First-principles data

According to r2SCAN+rVV10//rev-vdW-DF2, RuCl4(ad) → RuCl3(ad) + Cl(ad) on RuSi(110) (CsCl prototype, Ru/Si-terminated) with N(CH3)2 precoverage 4.1 nm⁻² (supercell area of 0.97 nm²) (remark: the same calculation in rev-vdW-DF2 missed its lab check on clean surfaces' barriers; the surface itself rearranges; the layer rearranges into a higher form than its reference, and a lower one may exist; an adsorbed state may be short-lived; the saddle has no imaginary mode on a rigid slab; may be bound too weakly, as this method favours another spin) has an energy barrier for the surface reaction from the adsorbed initial state of 0.54 eV.